At the r²SCAN+rVV10 level, a shorted capacitor of wurtzite Al0.67Sc0.33N (0001) between W(110) electrodes (8 cation planes thick, ordered alloy with zigzag chains of the rarer cation, bcc W strained to fit the film, abrupt single-domain model, with 1/3 N added for each outermost cation at its top interface, polarized away from the top interface) (remark: not checked against measurements; includes any change in the interface's reconstruction) shows an energy of the N-enriched interface relative to the stoichiometric one (N₂ reservoir at 0 K, no corrections) of -0.93 eV per N added.